First-principles data

Task: estimate the PBE+D3(BJ) result for the (11$\bar{2}$0) surface plane of AgCuAl$_3$ (No. 156) (film thickness 6.3 Å) (remark: doubtful).
Answer: density of states within about 0.2 eV of the Fermi energy 0.270 states/eV per atom

Task: estimate the PBE0@PBE result for a sheet of monoclinic As$_2$Se$_3$ (No. 14) (3-layer-thick film).
Answer: computed E$_g$^dir 3.120 eV
In the lab, bulk As2Se3 (phase not stated) shows a smallest direct gap of 2.2 eV (single crystal, optical absorption and photoconduction).

Task: estimate the revPBE+D3(BJ) result for a C dopant on a N site (site 1 of 2) in B$_4$N$_2$AsP (No. 1) (25% C doping).
Answer: density of states within about 0.4 eV of the Fermi energy 0.071 states/eV per atom

Q: What does SevenNet-0+D3(BJ) (machine-learned potential) give for the (100) surface of LiBGeO4 (I-4) (11.3 Å film)?
A: The specific surface energy is 1.63 J m-2.